First-principles data

Calculations on BiO$_7$P$_2$ (space group P2$_1$, No. 4) with r²SCAN yield an ω$_p$ of 1.48 eV, a √⟨v_F²⟩ of 2.12 ×10⁵ m/s, an electrical resistivity times electron MFP of 52.4 ×10⁻¹⁶ Ω m², an ω$_p$,min of 0.40 eV, a maximum plasma frequency of 2.13 eV and an electrical resistivity times electron mean free path (ρ·λ) for transport along the best axis of 27.0 ×10⁻¹⁶ Ω m². With r²SCAN, we obtain for Hf$_5$PdSb$_3$ (space group P6$_3$/mcm, No. 193) a mean Bader basin volume V$_{Bader}$ of Hf of 16.0 Å^3, a mean Bader basin volume V$_{Bader}$ of Pd of 21.0 Å^3 and a mean Bader basin volume V$_{Bader}$ of Sb of 27.9 Å^3.